First-principles data

An ordered monolayer of the thiol C7H8S (R-SH → RS* + ½ H2, R = benzyl) on Au(111) (clean surface) (packing density 4.58 molecules/nm², 2 per supercell) was studied in r²SCAN+rVV10 on rev-vdW-DF2 geometries (remark: this kind of calculation missed its lab check; without the metal adatoms that real thiolates bind; such changes were mostly too negative; without the herringbone reconstruction), where its work function shift relative to the uncoated surface equals -1.35 eV.
Within r²SCAN on HSE06 geometries, a V_Ge center in rutile GeO2 (space group P42/mnm) (charge -1, spin 1/2, about Cs symmetry, nucleus: Ge with 6 O at 1.73 to 2.03 Å, 2.86 Å from the atom with the most spin) (remark: the state is in doubt; the isotropic part lacks core polarization) is found to have an isotropic hyperfine coupling A_iso of the ⁷³Ge nucleus of 4.91 MHz and a uniaxial part (A∥ − A_iso)/2 of the Ge-73 hyperfine tensor of 0.16 MHz.
Within r²SCAN on r²SCAN+rVV10 geometries, a Ru atom (in O4Ru; bonded to 4 O, and to 2 Mo of the surface) of reacted RuO4 (split into O3Ru (on Mo) and O (on Mo)) on Mo(110)-(2×1)-O (θ = 1/2, 3-fold hollow sites) (surface coverage 0.89 nm⁻²) (remark: other products may be lower) is found to have a net Bader charge of the ruthenium atom in the ground state of 1.21 e, a Bader charge of Ru with the core hole (hole charge included) of 0.85 e and a Bader electrons gained by the adsorbate upon core-hole creation (overestimates the charge transfer) of 1.12.
N on O's site (1.4 Å outside the electrode's outer plane that the polarization points away from; nearest its centre are N at 0.0 Å, Ti at 2.1 Å and Ti at 2.1 Å) in a stack of orthorhombic Hf0.5Zr0.5O2 between TiN(111) electrodes was studied in PBEsol on r²SCAN geometries (remark: atoms' shifts narrowly missed their lab check; one small model of the interface; the stack's own moments are left out), where its initial-state contribution to the defect-induced N 1s binding-energy shift of an atom 3.0 Å from the defect's center equals -0.02 eV, its initial-state contribution to the defect-induced O 1s binding-energy shift of an atom 3.0 Å from the defect's center equals -0.07 eV, its defect-induced initial-state N 1s binding-energy shift averaged over 2 atoms 3.1 Å from the defect center equals -0.02 eV, its initial-state contribution to the defect-induced O 1s binding-energy shift of an atom 3.3 Å from the defect's center equals -0.04 eV, its initial-state contribution to the defect-induced Ti 2p binding-energy shift of an atom 3.6 Å from the defect's center equals 0.02 eV and its initial-state contribution to the defect-induced Hf 4f binding-energy shift of an atom 3.6 Å from the defect's center equals 0.02 eV.
Within r²SCAN-D4//PBE0-D3(BJ), the gas-phase reaction TiF(NMe2)3 → TiF(NMe2)2 + NMe2 (remark: not checked against measurements) is found to have a DH_298 (bond dissociation enthalpy) of 321.5 kJ mol⁻¹.
Within r²SCAN+rVV10, the etch step *Ir + *OH + HF(g) → *Ir-F + H2O(g) (HF turning OH into H2O; once the site has reacted with 1 HF) on Ir(111), with a quarter layer of O in fcc hollows (2×2) (1.02 nm² surface cell) (remark: not checked against measurements; no saddle was found) is found to have an activation energy from the initial state of 0.00 eV and a max_(i<j) (Ej − Ei) along the reaction path, including desorption of 1.46 eV.
the aqueous species Ce(C2H3O2)(OH)(H2O)5⁺ (dodecahedral, doublet, ligand bound by 2 carboxyl O; ligand, in any protonation state: acetate) was studied in ωB97M-V/SMD//B3LYP-D4 with 12 explicit outer waters, where its total charge on the outer waters from IAO population analysis equals 0.07 e.
Within r²SCAN+rVV10//rev-vdW-DF2, the Langmuir–Hinshelwood step WOCl4* + BH2* → WOCl3* + BH2Cl* on W(110) (remark: this method puts whole depositions too far uphill) is found to have an energy change of the surface reaction, each species adsorbed on its own of -0.30 eV.
A Pb_Si center in diamond cubic Si (space group Fd-3m) (optimal growth conditions for doping, Pb at 0 eV and Si at 0 eV on a chemical-potential scale where the pure elements are 0) was studied in r²SCAN with HSE06 band edges (remark: the defect may not keep this charge in a larger cell; not checked against measurements), where its formation energy (charge +1, Fermi level at VBM) equals 1.49 eV.
Within PBEsol on HSE06 geometries, O on C's site next to O on C's site in 4H-SiC (space group P63mc) (4H polytype, charge +1, spin 1/2, on the hexagonal site of C and the hexagonal site of C, about C1 symmetry, nucleus: C with 4 Si at 1.87 to 1.89 Å, 1.87 Å from the atom with the most spin) (remark: this charge is never the stable one) is found to have a carbon-13 contact hyperfine coupling of 27.6 MHz, a b(¹³C) (where A∥ = a + 2b) of 5.27 MHz and a spin density integrated over the atom's Voronoi cell of 0.063 electrons.
The reaction aniline → NHPh* + H* (by N-H scission) on a-Ta2O5 slab with 4.7 surface OH per nm² (1.27 nm² supercell) was studied in ωB97M-V//r²SCAN+rVV10 (remark: r2SCAN+rVV10 missed its lab check on barriers; one patch of a glass that a learned potential made; the slab has a lower form), where its activation energy Ea referenced to the adsorbed state equals 1.52 eV and its transition-state level, with the zero of energy at the separated reactants equals -0.07 eV.
H_i–Ge_Si in α-quartz SiO2 (charge -1, atom: O with 1 H at 0.98 Å and 1 Si at 1.59 Å, 1.0 Å from the defect) was studied in r²SCAN ΔSCF (remark: such values missed their lab check), where its ΔBE(O 1s) vs. defect-free bulk equals -1.72 eV, its O 1s initial-state CLS vs. defect-free bulk equals -1.83 eV and its screening contribution to the O 1s binding-energy shift with respect to the pristine crystal equals 0.11 eV.
Within DFT (PBEsol), P21/c HfO2 with 6.25% of the cations replaced by B, charge-balanced by O vacancies at 1.56% site concentration (relaxed lattice parameters and positions (zero stress), one Hf30B2O63 SQS, no configurational averaging) is found to have a direction-averaged clamped-strain static permittivity of 17.1, a smallest principal component of the clamped static dielectric tensor of 14.9, an intermediate principal component of the static permittivity tensor (clamped) of 17.5 and a largest principal static εr at constant strain of 18.9.
Within LDA on r²SCAN+rVV10 geometries, the 180° DW on (010) in o-Hf0.929La0.036Ta0.036O2 (Pca21) (tetragonal mode changing sign across the wall, no offset between polar layers, locally Pbca, one random occupation of a 168-site cell) (remark: not checked against measurements; its three steps pass no Ta) is found to have a mean barrier for the wall to move one step, held flat (with oxygen crossing the cation plane) of 292 mJ/m².
Within LC-ωPBE-D3(BJ)/SMD//B3LYP-D4, the aqueous cleavage of the Ti-N bond of Ti(OH)3-NH2 (a cluster model of the oxidised surface of a nitride of Ti) by H3PO4 (3 further explicit waters, etchant at 1 mol/L, a path on which the metal first binds the new group) (remark: this method missed its lab check; the metal has fewer neighbors than in many solids, so may react far more easily than its film; the metal may hold too few waters; ωB97M-V's barriers on metals are below measured ones) is found to have a Gibbs energy of activation at 25 °C taken as the largest increase from the reactants or any preceding minimum of 45.3 kJ mol⁻¹ and a log₁₀(k_TST/s⁻¹) per bond (25 °C, [etchant] = 1 M) of 4.9.
Within DFT (PBEsol), P42/nmc Hf0.5Zr0.5O2 containing 3.12 cation% La, 3.12 cation% Sc and compensating vacancies on 1.56% of O sites (relaxed lattice parameters and positions (zero stress), one Hf15Zr15LaScO63 SQS, no configurational averaging) (remark: the same calculation in r2SCAN+rVV10 missed its lab check; the tetragonal cell is distorted, and is tetragonal only on average) is found to have a direction-averaged clamped-strain static permittivity of 34.9, a smallest principal component of the clamped static dielectric tensor of 21.6, an intermediate principal component of the static permittivity tensor (clamped) of 39.2 and a largest principal static εr at constant strain of 43.8.
Within B2GP-PLYP-D3(BJ)//ωB97X-D3(BJ), the gas-phase dissociative ionization e⁻ + Ni(CO)3(CNMe) → Ni(CO)3 + CNMe⁺ + 2 e⁻ (CNMe: methyl isocyanide) (remark: not checked against measurements) is found to have a thermochemical threshold at 0 K of 13.14 eV.
pyrite-type OsO2 (relaxed using the r2SCAN functional) was studied in PBEsol + Boltzmann transport with a constant mean free path (remark: not checked against measurements), where its relative resistivity change in a transverse magnetic field (orbital effect, averaged over three axes, B times mean free path of 100 T nm) equals 1.5 %, its relative resistivity change in a transverse magnetic field (orbital effect, averaged over three axes, B times mean free path of 1000 T nm) equals 50 %, its orbital Δρ/ρ (B ∥ I, three-axis average, Bℓ = 100 T nm) equals 1.2 % and its orbital Δρ/ρ (B ∥ I, three-axis average, Bℓ = 1000 T nm) equals 34 %.
Within r²SCAN+rVV10, a surface Ru atom (bonded to H and 9 Ru; level with the adsorbate-free surface's top heavy atom; one of 2 alike) beside reacted MeSH (split into CH3S (on Ru) and H (on Ru)) on adsorbate-free Ru (0001) facet (surface coverage 0.99 nm⁻²) (remark: other products may be lower) is found to have a r(Ru-H) of 1.93 Å, a minimum Ru–Ru bond length of 2.57 Å and a longest Ru-Ru bond distance of 2.74 Å.
Within DD-PBE0 on r²SCAN geometries, an extra Li atom in amorphous SiO2 of low density (Fermi level at mid-gap) (remark: not checked against measurements; the glass is a bond-switching model) is found to have a ground-state charge state of 1 e.
the reactant complex of the gas-phase abstraction MoO2F2 + H → MoO2F + HF (doublet) was studied in ωB97M-V//ωB97X-D3(BJ) (remark: not checked against measurements), where its ΔH(298 K) relative to separated reactants equals 1.7 kJ mol⁻¹.
an unsupported 5-cation-layer (111) slab cleaved from ferroelectric o-ZrO2 (Pca21) (polar axis along c, 1×2 cell, OH⁻ added to the positive face and H⁺ to the negative face, 3 of each per 92 Å² cell) was studied in PBEsol on r²SCAN+rVV10 geometries (remark: not checked against measurements), where its total energy of the corresponding bulk phase relative to the bulk m-phase (P21/c) equals 52.3 meV per cation.
a regular Si-O bond near the interface of SiO2 on the polar faces of GaN (1.3 Å into the amorphous SiO2 from interface 1, the Ga face, (0001), of GaN against SiO2, total charge 0, reaction: among the atoms of Si-O + H2, a step that breaks Ga-O and H-H and forms Ga-H and O-H) was studied in r2SCAN meta-GGA (remark: one path at one site in one model; not checked against measurements), where its EFS − EIS equals 0.21 eV.
shandite (Ni3Pb2S2) (relaxed using the r2SCAN functional) was studied in r²SCAN with spin–orbit coupling + Boltzmann transport with a constant mean free path (remark: not checked against measurements), where its relative resistivity change in a transverse magnetic field (orbital effect, averaged over three axes, B times mean free path of 100 T nm) equals 2.7 %, its relative resistivity change in a transverse magnetic field (orbital effect, averaged over three axes, B times mean free path of 1000 T nm) equals 96 %, its orbital Δρ/ρ (B ∥ I, three-axis average, Bℓ = 100 T nm) equals 0.94 % and its orbital Δρ/ρ (B ∥ I, three-axis average, Bℓ = 1000 T nm) equals 20 %.